Q: What does r2SCAN meta-GGA give for monoclinic LaY2ZrN4 (P2/m, monoclinic)?
A: The energy of formation is -1.8 eV/atom.

Task: estimate the r2SCAN+rVV10 result for the Mössbauer signal from 121Sb nuclei in monoclinic RbNp2SbS8 (Cm, monoclinic).
Answer: isomer shift against InSb (Sb) -4.31 mm/s, quadrupole coupling (Sb) 9.54 mm/s, field gradient Vzz (Sb) -21.8 ×10²¹ V/m² and field gradient's asymmetry (Sb) 0.68